Computed values

We ran GGA-PBEsol on CoP2O6 (P42/mnm) and found that its formation energy from the elements is -1.58 eV per atom.
We ran PET-OMat-S (machine-learned potential) on tetragonal Al$_{2}$SbBi (P4mm) (remark: doubtful: it includes the strain energy of another functional's geometry) and found that its formation energy from the elements is 0.07 eV per atom.
When monoclinic CoPt$_{3}$Ni$_{2}$ (C2/m) is calculated with SevenNet-l3i5 (machine-learned potential), the formation energy from the elements is -0.03 eV per atom.
When orthorhombic Ca$_{5}$Ni$_{17}$Ge$_{8}$ (Amm2) is calculated with GGA-PBE, the formation energy from the elements is -0.43 eV per atom.
We ran GGA-PBEsol on ZrTi3Nb2N6 (P4/mmm) and found that its formation energy from the elements is -1.66 eV per atom.
When orthorhombic Hf$_{3}$Co$_{4}$Ni$_{2}$Si$_{6}$ (F222) is calculated with GGA-PBE (remark: doubtful: it includes the strain energy of another functional's geometry), the formation energy from the elements is -0.74 eV per atom.
When Mn3Co3GaGe (P4mm) is calculated with GGA-PBEsol, the formation energy from the elements is -0.09 eV per atom.
We ran revTPSS on cubic Rh$_{3}$Ge (Pm-3m) (remark: doubtful: it includes the strain energy of another functional's geometry) and found that its formation energy from the elements is -0.27 eV per atom.
We ran GGA-PBEsol on Heusler MnRh$_{2}$Sn and found that its formation energy from the elements is -0.41 eV per atom.
We ran r²SCAN on BaSrBiCl (P4/mmm) and found that its formation energy from the elements is -1.76 eV per atom.
When orthorhombic LuYGa$_{2}$O$_{6}$ (Imm2) is calculated with r²SCAN, the formation energy from the elements is -2.92 eV per atom.
When a two-dimensional (2D) nanosheet of gallium selenide (GaSe) is calculated with GGA-PBE, the formation energy from the elements is -0.59 eV per atom.